{"compound": "gaseous SnF2(OH)", "system": "name: difluoro(hydroxo)tin", "method": "ωB97M-V without VV10//ωB97X-D3(BJ)", "total dipole moment [D]": 3.31}
{"compound": "amorphous SiO2 surface with an OH density of 4.1 nm⁻²", "system": "MoO2Cl2 adsorbed on a full inhibitor layer of ethanol (bound by EtOH + OH* → C2H5O* + H2O; 3.4 per nm²), less one molecule per cell,, supercell area of 1.45 nm²", "method": "ωB97M-V//r²SCAN+rVV10", "remark": "not checked against measurements; one patch of a glass that a learned potential made; the slab has a lower form", "molecular adsorption energy, E(surface + molecule) − E(surface) − E(molecule) [eV]": -0.70}
{"compound": "half-Heusler MgNiBi", "space_group": "F-43m, #216", "system": "after r2SCAN structural relaxation", "method": "r²SCAN+SOC + Boltzmann transport with a constant mean free path", "remark": "not checked against measurements", "transverse ordinary magnetoresistance Δρ/ρ0 (three-axis mean, B × mean free path = 100 T·nm) [%]": 0.45, "transverse ordinary magnetoresistance Δρ/ρ0 (three-axis mean, B × mean free path = 1000 T·nm) [%]": 17, "ordinary (orbital) longitudinal magnetoresistance averaged over three axes at a field–mean-free-path product of 100 T nm [%]": 0.33, "ordinary (orbital) longitudinal magnetoresistance averaged over three axes at a field–mean-free-path product of 1000 T nm [%]": 8.8}
{"compound": "zincblende indium monophosphide", "space_group": "F-43m, #216", "system": "P-site C, Td configuration in charge state -1", "method": "RPBE at r²SCAN's lattice", "mean C–In distance over 4 neighbors of the defect C atom in a 64-site cell with one k-point [angstrom]": 2.232}
{"compound": "the reaction Me-amd* + N2H4* → HMe-amd* + NH2NH* on Rh(111)", "system": "HMe-amd: N,N'-dimethylacetamidine, Me-amd: N,N'-dimethylacetamidinate", "method": "harmonic transition-state theory on rev-vdW-DF2", "remark": "this method missed its lab check on barriers", "log10 of the forward rate coefficient in s⁻¹ per surface site at 200 °C, for unit coverages of the reactants": 7.0, "log10 of the forward rate coefficient in s⁻¹ per surface site at 300 °C, for unit coverages of the reactants": 7.6, "log10 of the forward rate coefficient in s⁻¹ per surface site at 400 °C, for unit coverages of the reactants": 8.0, "log10 kb (s⁻¹ per site, unit coverages) at 300 °C": 6.9}
{"compound": "bare ruthenium(0001)", "system": "bis(diethylamino)silane adsorbed on a full inhibitor layer of (dimethylamino)trimethylsilane (bound by SiMe3(NMe2) → SiC5H14N* + ½ H2; 1.9 per nm²), supercell area of 1.57 nm²", "method": "r²SCAN+rVV10", "remark": "not checked against measurements; it binds more strongly between the inhibitors", "molecular adsorption energy, E(surface + molecule) − E(surface) − E(molecule) [eV]": -0.54}
{"compound": "a free-standing (110) film of 12 cation layers cut from monoclinic (P21/c) ZrO2", "system": "bare", "method": "r²SCAN+rVV10", "remark": "not checked against measurements", "mean Bader charge of the cations in cation layer 1, counted inward from the surface and averaged over the two faces [e]": 2.59, "mean Bader charge of the cations in cation layer 2, counted inward from the surface and averaged over the two faces [e]": 2.65, "mean Bader charge of the cations in cation layer 3, counted inward from the surface and averaged over the two faces [e]": 2.67, "mean Bader charge of the cations in cation layer 4, counted inward from the surface and averaged over the two faces [e]": 2.67, "mean Bader charge of the cations in cation layer 5, counted inward from the surface and averaged over the two faces [e]": 2.67, "mean Bader charge of the cations in cation layer 6, counted inward from the surface and averaged over the two faces [e]": 2.67}
{"compound": "zincblende gallium monophosphide", "space_group": "F-43m, #216", "system": "Ga-site Au, N↑ − N↓ equivalent to 2 μB at q = 0 and 1 μB at q = -1", "method": "r²SCAN", "remark": "the spin is unsure; such values missed their lab check", "luminescence band width at 0 K for capture of an electron by the defect with charge 0 [eV]": 0.12, "emission linewidth at 0 K for hole capture by the -1 charge state [eV]": 0.11}
{"compound": "isolated Ti⁰–Tl⁰ atom pair", "system": "lowest state found, referenced to the free atoms", "method": "scalar-relativistic r²SCAN", "remark": "not checked against measurements", "E_int at R = 0.7 Å [eV]": 755.6, "E_int at R = 0.8 Å [eV]": 450.8, "E_int at R = 0.9 Å [eV]": 280.7}
{"compound": "a-InGaZnO4 (low density, 5.24 g/cc)", "system": "Ga atom (bonded to 4 O at 1.81 to 1.87 Å), pristine, quenched model 6", "method": "LAK on r²SCAN geometries", "remark": "such values missed their lab check; a learned potential made the glass", "gallium-71 quadrupolar coupling C_Q [MHz]": -12.1}
{"compound": "molybdenum", "space_group": "Im-3m, #229", "system": "rhenium on a molybdenum site at a coherent twin boundary (CTB) on (112)", "method": "r²SCAN", "Q_Bader(Re), site nearest the fault plane [e]": -0.79, "nearest-neighbour distance of Re at the site closest to the fault plane [angstrom]": 2.718, "net atomic charge of Re from Bader analysis, far from the fault [e]": -0.83, "nearest-neighbor distance of Re far from the fault [angstrom]": 2.723, "relaxation volume far from the fault [Å^3]": -0.9}
{"compound": "bare tungsten(110)", "system": "reaction Ru(EtCp)2 → C14H17Ru* + H* (by C-H scission; Ru(EtCp)2 = bis(ethylcyclopentadienyl)ruthenium), supercell area of 1.13 nm²", "method": "rev-vdW-DF2//r²SCAN+rVV10", "remark": "r2SCAN+rVV10 missed its lab check on barriers; crowded by its periodic images", "ΔETS (vs. separated reactants) [eV]": -3.46}
{"compound": "clean (111) surface of copper", "system": "Ru atom (in C5H5Ru; bonded to 5 C, and to 4 Cu of the surface) of the adsorbed product of the step RuCp2 → Ru(C5H5)* + C5H5*, 1.14 nm⁻² coverage", "method": "PBEsol ΔSCF on r²SCAN+rVV10 geometries", "remark": "its lab check passed, but had no case like this; its calibration, in a metal, may not carry over; the product may have lower forms; less sure for a transition metal in a compound", "BE(Ru 3d5/2) relative to the Fermi edge with single-line experimental calibration [eV]": 279.35}
{"compound": "the gas-phase reaction ZrCl3(NEtMe) → ZrCl3(NHMe) + C2H4", "method": "r²SCAN-D4//PBE0-D3(BJ)", "remark": "not checked against measurements", "enthalpy of activation, ΔH‡, at T = 298 K for one step [kJ/mol]": 286.5}
{"compound": "gas-phase dissociative electron attachment e⁻ + GaMe2Ph → GaMePh + CH3⁻", "method": "B2GP-PLYP-D3(BJ)//ωB97X-D3(BJ)", "remark": "not checked against measurements", "0 K thermochemical limit for the reaction [eV]": 3.28}
{"compound": "rutile TiO2", "space_group": "P42/mnm", "system": "Al on Ti's site next to a vacancy of O, charge 0, spin 1/2, about C1 symmetry, nucleus: O with 2 Ti at 1.81 to 2.08 Å and 1 Al at 1.86 Å, 2.08 Å from the atom with the most spin", "method": "PBEsol on HSE06 geometries", "isotropic ¹⁷O hyperfine constant A_iso [MHz]": 1.95, "anisotropic ¹⁷O hyperfine coupling constant b (A∥ = a + 2b) [MHz]": -0.70, "¹⁷O nuclear quadrupole coupling e²Qq/h [MHz]": 1.67, "local spin population from Voronoi analysis [electrons]": 0.006}
{"compound": "alpha-gallium mononitride", "system": "Rh interstitial, lowest-energy configuration for each charge state", "method": "HSE06", "remark": "not checked against measurements", "variation in defect formation energy with Fermi level at the top of the valence band, charge state +1, isotropic volume change of -1.5% [meV]": 313, "variation in defect formation energy with Fermi level at the top of the valence band, charge state +1, isotropic volume change of +1.5% [meV]": -300, "formation enthalpy change of the defect in charge state +1 with -2% equibiaxial strain in the (001) plane, Fermi energy at the valence-band edge [meV]": 818, "formation enthalpy change of the defect in charge state +1 with +2% equibiaxial strain in the (001) plane, Fermi energy at the valence-band edge [meV]": -644, "ΔE_form (-1% strain, uniaxial stress ∥ [100], q = +1, EF at VBM, most stable orientation) [meV]": 172, "ΔE_form (+1% strain, uniaxial stress ∥ [100], q = +1, EF at VBM, most stable orientation) [meV]": -101}
{"compound": "a single Mo adatom on Co(0001) with a quarter monolayer of S", "method": "RPBE", "remark": "not checked against measurements; the added element's arrangement is assumed", "lowest-barrier direction's hop activation energy [eV]": 0.721}
{"compound": "the gas-phase dissociation C3F6⁻ → C2F3 + CF3⁻", "system": "parent molecule: hexafluoropropene", "method": "ωB97M-V//ωB97X-D3(BJ)", "remark": "not checked against measurements", "energy change on dissociation at 0 K [eV]": 3.23}
{"compound": "amorphous hydrogenated silicon carbonitride (a-SiCN:H) containing 39 at.% hydrogen (Si36N22C28H54 model)", "system": "reaction Si-H + CH3OH → Si-OCH3 + H2 of one molecule with one Si-H bond, at one 1.5 Å bond picked for a low transition state, with the attacked Si bonded to 2 H, 1 N and 1 C, and the leaving H to 1 Si, before the molecule comes", "method": "r²SCAN+rVV10", "remark": "the glass is a bond-switching model", "attacked-Si Bader charge [e]": 2.79, "Bader charge on the leaving H atom [e]": -0.68}
{"compound": "H/Ge(001)-(2×1), H-covered everywhere but the reaction site", "system": "reaction Si3H8(g) → SiH(SiH3)2* + H* (dissociative adsorption) at the two atoms of one dimer (bare Ge and bare Ge), surface supercell of 2.56 nm²", "method": "HSE06-D3(BJ)//r²SCAN+rVV10", "remark": "not checked against measurements", "E_ads before reaction (negative = bound) [eV]": -0.85, "ΔE_rxn from the separated reactants to the product [eV]": -2.23}
{"compound": "cubic yttrium(III) oxide", "space_group": "Ia-3, #206", "system": "O self-interstitial adjacent to the H interstitial, charge state +1", "method": "r²SCAN", "Bader charge of one Y atom 1.0 Å from the defect center [e]": 2.20, "Bader charge of one O atom 1.6 Å from the defect center [e]": -0.80, "Bader charge of one O atom 1.8 Å from the defect center [e]": -1.44, "Bader charge of one O atom 2.1 Å from the defect center [e]": -0.74, "Bader charge of one O atom 2.4 Å from the defect center [e]": -1.46, "Bader charge of one O atom 2.6 Å from the defect center [e]": -1.46}
{"compound": "amorphous Al2O3 on amorphous SiO2", "system": "interstitial H (charge +1; 4.0 Å into the amorphous Al2O3 from the interface; nearest its centre are H at 0.0 Å, O at 1.0 Å and O at 2.2 Å) in a stack", "method": "PBEsol on HSE06 geometries", "remark": "atoms' shifts narrowly missed their lab check; one small model of the interface", "defect-induced O 1s core-level binding-energy shift without final-state effects, for an individual atom 1.0 Å from the defect centre [eV]": 2.96, "defect-induced O 1s core-level binding-energy shift without final-state effects, for an individual atom 2.2 Å from the defect centre [eV]": 0.67, "defect-induced O 1s core-level binding-energy shift without final-state effects, for an individual atom 2.3 Å from the defect centre [eV]": 0.83, "initial-state Al 2p BE shift due to the defect for the atom with the lower of 2 distinct values 2.3 Å from its center [eV]": 1.22, "initial-state ΔBE(Al 2p) due to the defect (single atom, higher ΔBE of 2 site types 2.3 Å from defect center) [eV]": 1.36, "defect-induced O 1s core-level binding-energy shift without final-state effects, for an individual atom 2.7 Å from the defect centre [eV]": 0.53}
{"compound": "Si2N2O glass", "system": "reaction Si-O + HCl → Si-Cl + H-O of one molecule with one Si-O bond, for one representative 1.64 Å Si–O bond, attacked Si coordinated by 1 O and 3 N, leaving O by 2 Si, Si–O–Si angle 126°", "method": "rev-vdW-DF2 on r²SCAN+rVV10 geometries", "remark": "not checked against measurements; a learned potential made the glass", "pre-reactive complex energy relative to the separated reactants (free molecule and empty glass) [eV]": 0.01}
{"compound": "a-In–Ga–Zn–O with cation ratio In:Ga:Zn = 2:1:2", "system": "O atom (bonded to 2 In, 1 Ga and 1 Zn; 3.00 Å from the defect) at interstitial H (charge -1; as a hydroxyl; nearest metals In at 2.6 Å, Zn at 2.7 Å, In at 2.7 Å, In at 2.7 Å and In at 2.8 Å)", "method": "HSE06 on r²SCAN geometries", "remark": "such values missed their lab check; a learned potential made the glass; it may ionize in a larger cell; metals trap two of the electrons, and in HSE06 such forms are almost never as stable as charge +1; includes a lasting rearrangement of the glass", "C_Q(¹⁷O) [MHz]": -1.61}
{"compound": "interstitial B at the Σ3 (112)[1-10] symmetric tilt grain boundary in L12 Al3Sc", "system": "one solute atom per 1.64 nm²", "method": "PBEsol", "remark": "not checked against measurements; the cut leaves faces that lie above the crystal's plain ones", "effect of solute on work of separation, per solute atom, Rice-Wang (positive = cohesion-enhancing, negative = embrittling), ground-state solute site on either fracture surface [eV]": -0.33}
{"compound": "pseudomorphic nickel on platinum (100)", "method": "r²SCAN+rVV10", "remark": "this method missed its lab check on wetting; the program warned about an electronic state", "differential formation energy per atom of monolayer 2 (reference: unstrained bulk metal) [eV]": 0.16, "differential formation energy per atom of monolayer 3 (reference: unstrained bulk metal) [eV]": 0.15}
{"compound": "InGaZnO4 (R3m) with Sn on 25% of the Zn sites (3.1×10²¹ cm⁻³)", "system": "crystal with Ga and Zn in separate layers, periodic array of neutral dopants, at the undoped r2SCAN lattice, no spin-orbit coupling", "method": "TASK on r²SCAN geometries", "remark": "not checked against measurements; the conduction band edge is ill-defined", "doping-induced energy shift of the bottom level of the split CB edge manifold [eV]": -1.066, "lowest-sublevel spectral weight of the split conduction band minimum (CBM) [%]": 71, "change in energy on doping of the second-lowest level arising from the conduction band edge splitting [eV]": 1.408, "fraction of conduction-band-edge spectral weight in the second lowest of the split levels [%]": 28}
{"compound": "SiH3(NiPr2) adsorbed on bare cubic TaN(100), distorted", "system": "coverage 0.65 per nm², intact", "method": "rev-vdW-DF2", "remark": "the same calculation in r2SCAN+rVV10 missed its lab check; the thin slab distorts; the surface is metastable, as it has a lower form; at best metastable, as a reacted form is lower in r2SCAN+rVV10", "adsorption energy (negative if bound) [eV]": -1.68}
{"compound": "rock salt ZnO with Sr on 25% of the cation sites", "system": "stress-free, one quasi-random Zn36Sr12O48 cell", "method": "HSE06 on r²SCAN+rVV10 geometries", "remark": "this method missed its lab check", "computed band gap (counting any defect levels) [eV]": 3.1}
{"compound": "[Ce(NH3)(H2O)8]³⁺(aq)", "system": "tricapped trigonal prismatic, doublet", "method": "ωB97M-V/SMD//B3LYP-D4 with 12 explicit outer waters", "net intrinsic atomic orbital charge of the outer-sphere water molecules [e]": 0.75}
{"compound": "SnH(C2H4)⁺ + H dissociation pathway of isolated SnH2(C2H4)⁺", "method": "ωB97M-V//ωB97X-D3(BJ)", "remark": "not checked against measurements", "energy change on dissociation at 0 K [eV]": 1.49}